Computed values

DFT-r2SCAN run on Ru-Ir compound Ru2Ir3 (space group P2_1/m) finished: real part of the relative permittivity at 633 nm = 0.74, ε″(633 nm) = 37
DFT-r2SCAN run on Ag-Au compound Ag2Au3 (space group P4/m) finished: real part of the relative permittivity at 633 nm = -15, ε″(633 nm) = 2.2
DFT-r2SCAN run on Y-Mg-Zn compound Y2MgZn2 (space group Cmmm) finished: real part of the relative permittivity at 633 nm = -6.3, ε″(633 nm) = 15
DFT-r2SCAN run on yttrium thorium silicide (Y2ThSi4) (space group Immm) finished: real part of the relative permittivity at 633 nm = -3.9, ε″(633 nm) = 18
DFT-r2SCAN run on DyRhBi (space group P-62m) finished: real part of the relative permittivity at 633 nm = 7.5, ε″(633 nm) = 13
DFT-r2SCAN run on La2Pt3Ga4Al (space group P-4m2) finished: real part of the relative permittivity at 633 nm = -4.3, ε″(633 nm) = 15
DFT-r2SCAN run on Ag5SeF4 (space group I4/m) finished: real part of the relative permittivity at 633 nm = 2.9, ε″(633 nm) = 2.3
DFT-r2SCAN run on Y-Mg compound Y7Mg (space group Fm-3m) finished: real part of the relative permittivity at 633 nm = -8.7, ε″(633 nm) = 14
DFT-r2SCAN run on Cu3Ge (space group I4/mmm) finished: real part of the relative permittivity at 633 nm = -15, ε″(633 nm) = 12
DFT-r2SCAN run on tetragonal LaPt2Ge2 finished: real part of the relative permittivity at 633 nm = -3.4, ε″(633 nm) = 13
DFT-r2SCAN run on scandium nickel phosphide (Sc3Ni20P6) (space group Fm-3m) finished: real part of the relative permittivity at 633 nm = 3.3, ε″(633 nm) = 20
DFT-r2SCAN run on Sr-Mg-Ag compound Sr2MgAg2 (space group C2/c) finished: real part of the relative permittivity at 633 nm = -12, ε″(633 nm) = 8.0
DFT-r2SCAN run on CaAlGe (space group P-6m2) finished: real part of the relative permittivity at 633 nm = 11, ε″(633 nm) = 13
DFT-r2SCAN run on Ca-Ni-Al compound CaNiAl5 (space group P4/mmm) finished: real part of the relative permittivity at 633 nm = -1.2, ε″(633 nm) = 27
DFT-r2SCAN run on Hf-Ag-Au compound Hf4AgAu (space group P4/mmm) finished: real part of the relative permittivity at 633 nm = 2.0, ε″(633 nm) = 19
DFT-r2SCAN run on Y-Ru-Rh compound Y4RuRh (space group I4_1/amd) finished: real part of the relative permittivity at 633 nm = -0.93, ε″(633 nm) = 12
r2SCAN+rVV10 run on Hg-Bi compound HgBi2 (space group I4/mmm) finished: real part of the relative permittivity at 633 nm = -17, ε″(633 nm) = 22
DFT-r2SCAN run on VW2Cr (space group P4/mmm) finished: real part of the relative permittivity at 633 nm = 4.4, ε″(633 nm) = 28
DFT-r2SCAN run on Rh4Pd2Sn2B (space group I4/mmm) finished: real part of the relative permittivity at 633 nm = -6.5, ε″(633 nm) = 25
DFT-r2SCAN run on Ag3In8Ga (space group Pm-3m) finished: real part of the relative permittivity at 633 nm = -31, ε″(633 nm) = 20
DFT-r2SCAN run on Y2NiPt3Ga2 (space group P3m1) finished: real part of the relative permittivity at 633 nm = -5.1, ε″(633 nm) = 14
DFT-r2SCAN run on nickel palladium copper antimonide (NiPdCuSb) (space group F-43m) finished: real part of the relative permittivity at 633 nm = 2.3, ε″(633 nm) = 8.2
DFT-r2SCAN run on Ba2Pt5Si (space group I4mm) finished: real part of the relative permittivity at 633 nm = 1.3, ε″(633 nm) = 19
DFT-r2SCAN run on Sr-Au-In compound Sr2AuIn (space group P4/mmm) finished: real part of the relative permittivity at 633 nm = -5.5, ε″(633 nm) = 7.1
DFT-r2SCAN run on La8CoNi2Ir (space group P2/m) finished: real part of the relative permittivity at 633 nm = -1.3, ε″(633 nm) = 17
DFT-r2SCAN run on Y6RhPt5 (space group Immm) finished: real part of the relative permittivity at 633 nm = -6.0, ε″(633 nm) = 9.8
DFT-r2SCAN run on Sr2MgGeN (space group P4/mmm) finished: real part of the relative permittivity at 633 nm = 7.4, ε″(633 nm) = 6.6
DFT-r2SCAN run on Ca-La-In compound CaLaIn2 (space group Fm-3m) finished: real part of the relative permittivity at 633 nm = -3.7, ε″(633 nm) = 30
DFT-r2SCAN run on scandium platinum indium germanide (Sc2Pt4InGe) (space group Amm2) finished: real part of the relative permittivity at 633 nm = 1.0, ε″(633 nm) = 18
DFT-r2SCAN run on Zr-Ag-Pb compound Zr5AgPb3 (space group P6_3/mcm) finished: real part of the relative permittivity at 633 nm = 4.6, ε″(633 nm) = 19
DFT-r2SCAN run on zirconium gold nitride (Zr4AuN2) (space group Cmcm) finished: real part of the relative permittivity at 633 nm = -0.30, ε″(633 nm) = 18
DFT-r2SCAN run on Sr-Pd-Pt compound Sr4PdPt (space group I4_1/amd) finished: real part of the relative permittivity at 633 nm = -12, ε″(633 nm) = 13